Computed values

| compound | space group | case | theory | result |
|---|---|---|---|---|
| xifengite (Fe5Si3) | - | vanadium incorporated on the Fe sublattice (8-fold site), 1 in every 20 substituted | GGA-PBEsol | lattice constant a 6.640 Å; lattice constant c 4.636 Å; mean distance from the doped site to its 8 nearest neighbours 2.384 Å; change in volume per atom 1.189 % |
| HfS3 | P21/m | Y substituting for Hf, 1 in 8 | r2SCAN+D3(BJ) | lattice constant a 5.126 Å; lattice constant b 3.616 Å; lattice constant c 9.063 Å; mean distance from the doped site to its 8 nearest neighbours 2.775 Å; change in volume per atom 2.213 % |
| PtZn3 | Pmmn | - | r²SCAN | lattice constant a 4.374 Å; lattice constant b 5.330 Å; lattice constant c 4.816 Å |
| MoNbS4 | - | two-dimensional (2D) nanosheet, at an in-plane biaxial strain of +4% | GGA-PBEsol | lattice constant a 3.363 Å; lattice constant b 5.833 Å; height between the outermost atoms 3.026 Å |